At the PET-OMat-S (machine-learned potential) level, CsLiTe (space group Pnma) shows a shear modulus (Hill average) of 6.79 GPa, a Young's modulus (Hill average) of 17.01 GPa, a Poisson's ratio (Hill average) of 0.253, a longitudinal speed of sound in a polycrystal of 2.386 km/s, a transverse speed of sound in a polycrystal of 1.372 km/s and an elastic Debye temperature of 131.5 K. At the DFT-PBEsol level, F$_{5}$Li$_{2}$Sc (space group No. 71) (at p = 6 GPa) shows a volume of 11.7 Å³ per atom. According to DFT-PBEsol, PdSbV (space group No. 216) (at p = 2.5 GPa) (remark: without LO-TO splitting) has a top optical phonon of 193 cm⁻¹. At the DFT-r2SCAN level, C$_{2}$GeInMo$_{4}$ (space group No. 187) shows a resistivity at 300 K of 40.9 μΩ cm. According to DFT-HSE06, Ga$_{4}$La$_{4}$O$_{4}$S$_{5}$Se$_{3}$ (space group No. 6) has a hole mass (harmonic mean over directions) of 2.389 m_e, a shear modulus (Hill average) of 36.54 GPa, a Young's modulus (Hill average) of 94.91 GPa, a highest zone-centre vibration of the computed cell of 696.1 cm⁻¹, an energy of mixing from LaGaOS2 and LaGaOSe2 in the Pbcm structure of 8.576 meV/atom and a Poisson's ratio (Hill average) of 0.299. According to DFT-HSE06, CuF$_{6}$LiSr (space group No. 149) (+1.5% uniaxial strain parallel to [1$\bar{1}$00]) has a net moment of 0.22 μB per atom. According to PET-OMAD-S (machine-learned potential), tetragonal Pt$_{2}$Si (-1.2% equibiaxial strain in (100)) has a lowest optical phonon at the zone centre (negative if imaginary) of 159.9 cm⁻¹. At the PET-OMAD-S (machine-learned potential) level, TiSe (space group P63/mmc) (-0.5% uniaxial strain along [0001]) (remark: without LO-TO splitting) shows a top optical phonon of 285 cm⁻¹. At the r²SCAN+D4 level, CK$_{4}$N$_{4}$Si (space group No. 12) (remark: doubtful: it includes the strain energy of another functional's geometry) shows an energy of mixing from K2CN2 and K2SiN2 in the C2/m structure of 27.27 meV/atom. According to HISS, CaF$_{6}$NaRb$_{2}$ (space group No. 225) (remark: doubtful: a missing or small moment may come from starting with too little spin, or none) has a density of states within about 0.2 eV of the Fermi level of 1.397 states/eV per atom. At the mBEEF level, HfMgO$_{3}$ (space group No. 63) shows a volume of 10.9 Å³ per atom. At the DFT-HSE06 level, Ag$_{3}$NaS$_{4}$Ti (space group No. 215) shows a theoretical band gap of 2.43 eV.